Simulation summary

Compound	Symmetry	Case	Functional	Remark	Result
InGeTe3	R-3	Br on Te's site	r2SCAN+rVV10 with HSE06 band edges	-	transition level above valence band (+1/-1) 1.01 eV; transition level below conduction band (+1/-1) 0.14 eV
sodium ditellurite	C2/c	point defect F_O, 8f site, fractional coordinates 0.15, 0.5, 0.25	r2SCAN with HSE06 band edges	-	transition level above valence band (+1/-1) 2.66 eV; transition level below conduction band (+1/-1) 1.43 eV
ZnO	F-43m	Cu on Zn's site	HSE06	-	transition level above valence band (+1/0) 0.19 eV; transition level below conduction band (+1/0) 2.21 eV
Ag10Si4O13	P-1	point defect Al_Si, Wyck. 2i, x/a = 0.22, y/b = 0.58, z/c = 0.75	HSE06	further charges may be stable	transition level above valence band (0/-1) 0.49 eV; transition level below conduction band (0/-1) 1.14 eV
Ga2SiSe	I-42d	Se on Si's site	DD-RSH-CAM	further charges may be stable	transition level above valence band (+2/0) 1.56 eV; transition level below conduction band (+2/0) 0.27 eV
Sr3O5C	I4/mcm	point defect Cl_O, Wyckoff 16l, x/a = 0.12, y/b = 0.62, z/c = 0.33	HSE06	-	transition level above valence band (+1/0) 4.55 eV; transition level below conduction band (+1/0) 2.03 eV; transition level above valence band (0/-1) 4.60 eV; transition level below conduction band (0/-1) 1.98 eV
FeSi-type RuSi	P213	Ga on Si's site	DD-RSH-CAM	-	transition level above valence band (0/-1) 0.01 eV; transition level below conduction band (0/-1) 0.49 eV
monoclinic hafnia	-	Mg_Hf–Li_i	r²SCAN	the host may rearrange around Mg_Hf–Li_i(+1)	transition level above valence band (+1/-1) 0.16 eV
HgMg2Te3	Cc	point defect F_Te, Wyckoff position 4a (0.37, 0.09, 0.12)	r2SCAN+rVV10 with HSE06 band edges	-	transition level above valence band (+1/-1) 1.21 eV; transition level below conduction band (+1/-1) 0.86 eV; transition level above valence band (-1/-3) 1.95 eV; transition level below conduction band (-1/-3) 0.12 eV
ordered CuGaSe1.5S0.5	C2	point defect F_Se, Wyckoff position 2a (0, 0.74, 0)	HSE06	-	transition level above valence band (+1/-1) 1.14 eV; transition level below conduction band (+1/-1) 0.40 eV
wolframite-type indium vanadate	-	point defect F_O, Wyckoff site 4g, x = 0.29, y = 0.4, z = 0.04	r2SCAN with HSE06 band edges	further charges may be stable	transition level above valence band (+1/0) 2.56 eV; transition level below conduction band (+1/0) 0.48 eV
SrSbS2F	P-1	point defect V_F, Wyck. 2i, x/a = 0.0, y/b = 0.25, z/c = 1.0	DD-RSH-CAM	-	transition level above valence band (+1/0) 2.41 eV; transition level below conduction band (+1/0) 0.04 eV